Computed values

| Formula | Symmetry | System | Theory | Remark | Result |
|---|---|---|---|---|---|
| Fe4Ir2GaGe | P-4m2 | - | DFT (r2SCAN) | - | density of states within about 0.4 eV of the Fermi level 0.537 states/eV per atom; spin polarisation near the Fermi level -31.32 %; largest spin moment on one atom 3.007 μB |
| MnFePtAl3 | I4/mmm | - | BEEF-vdW | - | density of states within about 0.4 eV of the Fermi level 0.689 states/eV per atom; spin polarisation near the Fermi level -56.75 %; largest spin moment on one atom 1.531 μB |
| V6WMo | P4/mmm | neutral vacant vanadium site (Va_V) (site 2 of 3), 32-atom simulation cell | DFT (r2SCAN) | - | mean outward shift of the defect site's first shell of neighbours -0.046 Å; largest shift of a host atom 0.047 Å |
| CoAl5 | P-3m1 | - | EAM (force field) | - | volume 15.0 Å³/atom |
| (0001) RhNi3 surface | P6_3/mmc | film 8.2 angstroms in thickness | DFT (PBEsol) | - | net magnetic moment 0.79 μB/atom |
| VPd5 | Cmmm | (100) surface, 3.8 Å film | DFT (PBEsol) | - | work function 4.92 eV |
| MgCuIn4 | I4/mcm | neutral antisite copper on the indium sublattice (CuIn), 24 atoms per supercell, pure elements as reference | rev-vdW-DF2 | doubtful: it includes the strain energy of another functional's geometry | formation energy 0.43 eV |
| VTe2H | R3m | atomically thin sheet, layer count 2 | r2SCAN+D3(BJ) | - | mean electron effective mass 0.61 m_e |